DFT results

## TaNi5 [P-62m], -4.5% uniaxial strain along [0001]
PBEsol results
remark: without LO-TO splitting
highest zone-center phonon: 346 cm⁻¹

## CdHfN₂ [I4₁/amd, no. 141]
r²SCAN results
remark: without LO-TO splitting
highest zone-center phonon: 529 cm⁻¹

## Sn₅S₂Se₃ [I4/mmm, no. 139], in the Pb₅S₂Se₃ lattice
PET-MAD-S 1.6 (machine-learned potential) results
remark: without LO-TO splitting
highest zone-center phonon: 215 cm⁻¹

## LiBSe₂ [I-42d, no. 122], P = 1.5 GPa
r²SCAN results
remark: without LO-TO splitting
highest zone-center phonon: 618 cm⁻¹

## Sr4B2O6BrCl [P3m1], on the lattice of Ba4B2O6BrCl
PBEsol results
remark: without LO-TO splitting
highest zone-center phonon: 1178 cm⁻¹

## half-Heusler ZrRhBi, -1% biaxial strain parallel to (001)
PBEsol results
remark: without LO-TO splitting
highest zone-center phonon: 201 cm⁻¹

## AlB2-type TaB2 [P6/mmm], +2.4% biaxial strain in the (10-10) plane
PET-MAD-S 1.6 (machine-learned potential) results
remark: without LO-TO splitting
highest zone-center phonon: 854 cm⁻¹

## ZrMoN₂ [Amm2, no. 38]
PBEsol results
remark: without LO-TO splitting
highest zone-center phonon: 631 cm⁻¹

## BaNiSn3 [I4mm]
r²SCAN results
remark: without LO-TO splitting
highest zone-center phonon: 191 cm⁻¹

## stannite Cu₂HgSiTe₄ [I-42m, no. 121], +2% biaxial strain parallel to (110)
PBEsol results
remark: without LO-TO splitting
highest zone-center phonon: 337 cm⁻¹

## ScCo₂Al [Fm-3m, no. 225], in the ScCo₂Sn lattice
PBEsol results
remark: without LO-TO splitting
highest zone-center phonon: 276 cm⁻¹

## Mo₂AuC [R3m, no. 160]
PBEsol results
remark: without LO-TO splitting
highest zone-center phonon: 646 cm⁻¹

## Mn [R-3m], +1% biaxial strain in the (0001) plane
r²SCAN results
remark: without LO-TO splitting
highest zone-center phonon: 288 cm⁻¹

## In₃GaSe₄ [R3m, no. 160]
MACE-MPA-0+D3(BJ) (machine-learned potential) results
remark: without LO-TO splitting
highest zone-center phonon: 252 cm⁻¹

## ZrVN [P3m1, no. 156]
HSE06 results
remark: without LO-TO splitting
highest zone-center phonon: 535 cm⁻¹

## LaCuTe [P4/nmm, no. 129], in the LaAuTe lattice
r²SCAN results
remark: without LO-TO splitting
highest zone-center phonon: 125 cm⁻¹

## AgAlS₂ [P4₂/m, no. 84], in the AgAlSe₂ lattice
MACE-MPA-0 (machine-learned potential) results
remark: without LO-TO splitting
highest zone-center phonon: 457 cm⁻¹

## BaMgPd2Zn2 [P-3m1], +1% biaxial strain in the (11-20) plane, other dimensions held
r²SCAN results
remark: without LO-TO splitting
highest zone-center phonon: 234 cm⁻¹

## Ca₄AsSbO [I4mm, no. 107], +1.6% biaxial strain parallel to (100)
MACE-MPA-0 (machine-learned potential) results
remark: without LO-TO splitting
highest zone-center phonon: 365 cm⁻¹

## SOCl₂ [P2₁/m, no. 11], P = 1 GPa
r²SCAN+D3(BJ) results
remark: without LO-TO splitting
highest zone-center phonon: 1246 cm⁻¹

## Be₂ZnSSe₂ [Cmc2₁, no. 36]
PBE0 results
remark: without LO-TO splitting
highest zone-center phonon: 542 cm⁻¹

## BaPtCdSn₂ [Imm2, no. 44]
PBEsol results
remark: without LO-TO splitting
highest zone-center phonon: 175 cm⁻¹

## PtAgCu₃ [R3m, no. 160]
MACE-MPA-0 (machine-learned potential) results
remark: without LO-TO splitting
highest zone-center phonon: 231 cm⁻¹

## Mg₂PbSe₄ [I-42m, no. 121]
PET-OMat-S (machine-learned potential) results
remark: without LO-TO splitting
highest zone-center phonon: 267 cm⁻¹

## hcp Sr [P6₃/mmc, no. 194]
PBEsol results
remark: without LO-TO splitting
highest zone-center phonon: 96 cm⁻¹

## monoclinic NiTi, uniaxial strain ∥ [100]: +2%, transverse dimensions constant
PET-OMAD-S (machine-learned potential) results
remark: without LO-TO splitting
highest zone-center phonon: 248 cm⁻¹

## NbMo₂Si₆ [C222, no. 21], +2% biaxial strain parallel to (001)
PBEsol results
remark: without LO-TO splitting
highest zone-center phonon: 422 cm⁻¹

## Li₂BaTiO₄ [I-42m, no. 121]
SevenNet-l3i5 (machine-learned potential) results
remark: without LO-TO splitting
highest zone-center phonon: 704 cm⁻¹

## Y2CuIn [P4/mmm]
PBEsol results
remark: without LO-TO splitting
highest zone-center phonon: 157 cm⁻¹

## TiNbCr₄ [F-43m, no. 216]
r²SCAN results
remark: without LO-TO splitting
highest zone-center phonon: 416 cm⁻¹

## In₃GaSbAs₃ [R3m, no. 160]
r²SCAN results
remark: without LO-TO splitting
highest zone-center phonon: 248 cm⁻¹

## CaAc2O4 [I4/mmm]
HSE06 results
remark: without LO-TO splitting
highest zone-center phonon: 642 cm⁻¹